First-principles data

Crystal  Symmetry  Case  Theory  Remark  Result
TiSn₃S₄Se₄  Pm  -  rVV10  -  electronic density of states near the Fermi level (within about 0.4 eV) 0.305 states/eV per atom
tetragonal YSi₂  -  K_{Y} center, 25% K  DFT (PBEsol)  -  electronic density of states near the Fermi level (within about 0.4 eV) 0.383 states/eV per atom
VRh₆Al  P4/mmm  Al_{V}⁰ center, 32-atom cell  rMS-RPBEl  -  electronic density of states near the Fermi level (within about 0.4 eV) 0.809 states/eV per atom
Ag₅Al  Pmmn  -  DFT (LDA)  -  electronic density of states near the Fermi level (within about 0.4 eV) 0.289 states/eV per atom
Ba₂Tb₂Co₄O₁₁  Pmmm  -  DFT (r2SCAN)  -  electronic density of states near the Fermi level (within about 0.4 eV) 0.573 states/eV per atom; degree of spin polarisation around EF -61.46 %; maximum atom-resolved spin moment 5.939 μB
NiAlS2  I-42d  Pt substituting for Ni, 25% Pt  DFT (r2SCAN)  doubtful: the cells may differ in a second way, such as a distortion that only some of them made, so their differences needn't come from the stated change  electronic density of states near the Fermi level (within about 0.4 eV) 0.238 states/eV per atom; degree of spin polarisation around EF -79.40 %; maximum atom-resolved spin moment 1.065 μB
Cs₂PbPdCl₆  Fm3̄m  -  DFT (r2SCAN)  -  electronic density of states near the Fermi level (within about 0.4 eV) 0.366 states/eV per atom
ScPdNi₄  F4̄3m  Y_{Sc} center, 1 in 4  DFT (r2SCAN)  -  electronic density of states near the Fermi level (within about 0.4 eV) 1.188 states/eV per atom
Nb₃VRu₄  P4/mmm  v_{Nb}⁰ center (12-fold site), 32-atom cell  r²SCAN+rVV10  -  electronic density of states near the Fermi level (within about 0.4 eV) 0.854 states/eV per atom
Ti₄V₂C₃N₃  P4mm  v_{Ti}⁰ center (site 2 of 4), 48-atom cell  DFT (PBEsol)  -  electronic density of states near the Fermi level (within about 0.4 eV) 0.404 states/eV per atom
CoPtNi2  I4/mmm  -  DFT (r2SCAN)  -  electronic density of states near the Fermi level (within about 0.4 eV) 0.990 states/eV per atom; degree of spin polarisation around EF -71.68 %; maximum atom-resolved spin moment 2.057 μB
Ni₂CuBi₄  P2₁/m  Au_{Cu} center, 1 in 4  DFT (PBEsol)  -  electronic density of states near the Fermi level (within about 0.4 eV) 0.403 states/eV per atom
Ba₂ScPd₄Sb₃  P4̄m2  V_{Ba}⁰ center, 30-atom cell  DFT (r2SCAN)  -  electronic density of states near the Fermi level (within about 0.4 eV) 0.549 states/eV per atom
MgZr₃Ni₈  Cm  -  DFT (PBEsol)  doubtful: it relaxed to a cell whose proportions differ from the given one's by over 8%  electronic density of states near the Fermi level (within about 0.4 eV) 0.789 states/eV per atom
CoPtB₂  C2/m  -  DFT (r2SCAN)  -  electronic density of states near the Fermi level (within about 0.4 eV) 0.332 states/eV per atom; G_Hill 41.44 GPa; Young's modulus (Voigt–Reuss–Hill average) 117.3 GPa; Poisson's ratio νH in the Hill approximation 0.415; vL (polycrystal) 4.818 km s⁻¹; vt (polycrystal) 1.837 km s⁻¹
CaTaAs₂  R3̄m  La_{Ca} center, 1 in 7  HSE12s  -  electronic density of states near the Fermi level (within about 0.4 eV) 0.367 states/eV per atom
Au2Ag3  I4/mmm  Ni substituting for Ag (next to 4 Ag and 8 Au), 1 in 15  hybrid DFT (HSE06)  -  electronic density of states near the Fermi level (within about 0.4 eV) 0.242 states/eV per atom
TiPdGe  P-62m  Nb substituting for Pd, 16.7% Nb  optB88-vdW  -  electronic density of states near the Fermi level (within about 0.4 eV) 0.644 states/eV per atom
Ti₃VO₆  R3  -  DFT (PBEsol)  -  electronic density of states near the Fermi level (within about 0.4 eV) 0.488 states/eV per atom; degree of spin polarisation around EF -11.19 %; maximum atom-resolved spin moment 1.350 μB; mixing enthalpy with respect to R3̄c V₂O₃ and R3̄c Ti₂O₃ -12.74 meV/atom
MgLaSc₂Pd₄  R3̄m  Ta_{Sc} center, 1 in 8  DFT (PBEsol)  -  electronic density of states near the Fermi level (within about 0.4 eV) 0.659 states/eV per atom
ZrNbV₄  F4̄3m  Ti_{Zr} center, 1 in 4  DFT (r2SCAN)  -  electronic density of states near the Fermi level (within about 0.4 eV) 1.562 states/eV per atom
WSe₆ICl₆  P1̄  Cl_{Se}⁰ center (site 3 of 3), 28-atom cell  DFT (r2SCAN)  -  electronic density of states near the Fermi level (within about 0.4 eV) 0.542 states/eV per atom
Nb4VN5  P-6m2  H substituting for N (site 2 of 3), 1 in 20  hybrid DFT (HSE06)  -  electronic density of states near the Fermi level (within about 0.4 eV) 0.164 states/eV per atom
Ca₃Ni₂Ga₃  P2₁/m  Hf_{Ca} center (9-fold site), 1 in 12  BEEF-vdW  -  electronic density of states near the Fermi level (within about 0.4 eV) 0.657 states/eV per atom